Computed values

formula, symmetry, functional, density of states N(E) averaged over approximately EF ± 0.2 eV [states/eV per atom]
SrMg2Au, Cmcm, HSEsol, 0.432